{"formula": "Rb₂Se₄Sn₂Sr", "sg": "#12", "xc": "HISS", "theoretical band-gap energy [eV]": 1.31}
{"formula": "AuPS₂", "sg": "#8", "xc": "PET-MAD-S 1.6+D3(BJ) (machine-learned potential)", "V/N [A^3/atom]": 21.8}
{"formula": "CaHfO₃", "sg": "#148", "xc": "DFT (r2SCAN)", "lowest Γ-point phonon frequency excluding acoustic modes (imaginary reported as negative) [cm⁻¹]": 124.1, "orientation-averaged phonon thermal conductivity at room temperature [W/m·K]": 9.965, "κ_L perpendicular to c at room temperature [W/m·K]": 11.03, "lattice thermal conductivity κ_L along c at room temperature [W/m·K]": 7.841, "mean phonon thermal conductivity κ_ph at room temperature, excluding phonon-isotope scattering [W/m·K]": 10.02}
{"formula": "Pb₄SnTe₅", "sg": "#166", "xc": "DFT (r2SCAN)", "remark": "without LO-TO splitting", "highest-frequency Γ mode without LO–TO splitting [cm⁻¹]": 126}
{"formula": "PtSe₆Sn₂", "sg": "#162", "case": "biaxial ε_∥ = -0.75%, (0001) plane", "xc": "LDA (VWN)", "theoretical band-gap energy [eV]": 0.85}
{"formula": "GeMn₂Pt", "sg": "#123", "xc": "hybrid DFT (HSE06)", "net magnetization [μ_B/atom]": 2.14}
{"formula": "Cu₇Ir", "sg": "#123", "xc": "DFT (LDA)", "enthalpy of formation [eV atom⁻¹]": 0.06}
{"formula": "ScAl4Sb5", "sg": "I-4", "xc": "hybrid DFT (HSE06)", "ρ [g/cm^3]": 4.123, "average nearest-neighbor distance [Å]": 2.693, "unit-cell edge length a [Å]": 9.882, "lattice constant c [Å]": 6.283, "mean distance d_avg of the 4 nearest atoms from the Sb site [Å]": 2.713}
{"formula": "GeSi3", "sg": "P-6m2", "case": "-3% biaxial strain in the (0001) plane", "xc": "DFT-PBEsol", "V/N [A^3/atom]": 19.6}
{"formula": "MoNi2", "sg": "Fd-3m", "xc": "hybrid DFT (HSE06)", "polycrystalline Poisson's ratio ν (Hill average)": 0.264, "polycrystalline P-wave velocity [km s⁻¹]": 6.826, "polycrystalline transverse sound velocity [km s⁻¹]": 3.863, "θ_D^el [K]": 561.1}
{"formula": "As₃SbSn₂Zn₂", "sg": "#5", "case": "biaxial ε_∥ = -1.6%, (001) plane", "xc": "SG4", "total energy per atom referenced to zero strain [meV/atom]": 4.230, "average in-plane stress (tensile positive) [GPa]": -1.573}
{"formula": "Ag₄Al", "sg": "#12", "xc": "DFT-PBEsol", "density of states within about 0.2 eV of the Fermi energy [states/eV per atom]": 0.280, "shear modulus (VRH average) [GPa]": 25.63, "isotropic Young's modulus in the Voigt–Reuss–Hill (VRH) scheme [GPa]": 71.75, "ħω_p (directional average) [eV]": 8.247, "orientationally averaged ρλ figure of merit [10⁻¹⁶ Ω m²]": 9.186, "polycrystalline Poisson's ratio ν (Hill average)": 0.400}
{"formula": "ILaN₂Sn", "sg": "#11", "case": "under an applied pressure of 2 GPa", "xc": "hybrid DFT (HSE06)", "lowest Γ-point phonon frequency excluding acoustic modes (imaginary reported as negative) [cm⁻¹]": 49.88}
{"formula": "ordered K₀.₄Li₀.₆I", "sg": "#12", "xc": "MACE-MPA-0+D3(BJ) (machine-learned potential)", "V/N [A^3/atom]": 33.1}
{"formula": "H₆IrKLiRb", "sg": "#216", "xc": "PET-OMat-S+D3(BJ) (machine-learned potential)", "V/N [A^3/atom]": 13.8}
{"formula": "Ga₃Mg₂SiY₆", "sg": "#107", "xc": "DFT-PBEsol", "enthalpy of formation [eV atom⁻¹]": -0.45}